| Crystal | Functional | Remark | Result |
|---|---|---|---|
| reaction Ti(CH3)Cl3(g) + 7/6 Si3H8(g) → TiSi2(s) + 3/2 SiCl2(g) + 25/6 H2(g) + CH4(g) | ωB97M-V with measured sublimation enthalpies and rev-vdW-DF2's formation energy of the solid | this method missed its lab check | reaction enthalpy at 298 K -0.49 eV |
| loss of CH3C(CH2)CH3 from Ti(CH3C(CH2)CH3)Cl3* to form TiCl3* + CH3C(CH2)CH3* on γ-TiAl(110) (Al-terminated) | optB88-vdW//rev-vdW-DF2 | this method puts whole depositions too far uphill | ΔE of reaction with adsorbates at infinite separation 0.02 eV |